Computed values

Compound & Symmetry & Case & Method & Result \\
\hline
LiMgAu8Zn2Ga4 & I4/mmm & on the lattice of LiMgRh8Zn2Ga4 & DFT (PBEsol) & N(E) within ~0.4 eV of E$_{F}$ 0.175 states/eV per atom \\
intermetallic Fe$_{3}$MnNi$_{8}$ & C2/m & - & DFT-LDA & N(E) within ~0.4 eV of E$_{F}$ 1.134 states/eV per atom; near-E$_{F}$ spin polarization -26.44 %; maximum spin magnetic moment on a single atom 2.661 μB \\
intermetallic Au$_{6}$In$_{5}$ & C2/m & - & r2SCAN+SOC & N(E) within ~0.4 eV of E$_{F}$ 0.324 states/eV per atom \\
intermetallic Hf$_{3}$CdHg$_{2}$Ga$_{6}$ & C2/m & at 9 GPa & DFT (r2SCAN) & N(E) within ~0.4 eV of E$_{F}$ 0.276 states/eV per atom \\
Cr$_{2}$TaWN$_{4}$ (chromium tantalum tungsten nitride) & P3 & - & DFT (PBEsol) & N(E) within ~0.4 eV of E$_{F}$ 0.552 states/eV per atom; near-E$_{F}$ spin polarization -12.85 %; maximum spin magnetic moment on a single atom 1.205 μB; total energy with respect to the P3m1-ordered phase 5.692 meV/atom \\
TiSe2 & Pa-3 & - & rev-vdW-DF2 & N(E) within ~0.4 eV of E$_{F}$ 0.977 states/eV per atom; arithmetic mean of the Voigt and Reuss shear moduli 32.32 GPa; Hill-averaged Young's modulus 86.56 GPa; energy relative to the 1T phase 291.5 meV/atom; Poisson's ratio (Hill) 0.339; v$_{L}$ (polycrystal) 4.922 km s⁻¹ \\
Pb$_{3}$GeSi$_{10}$ & R3m & - & r2SCAN-L & N(E) within ~0.4 eV of E$_{F}$ 0.122 states/eV per atom \\
Ti$_{3}$Ni$_{4}$Ge$_{4}$ (titanium nickel germanide) & Immm & +1% biaxial strain in the (001) plane & rVV10 & N(E) within ~0.4 eV of E$_{F}$ 0.624 states/eV per atom \\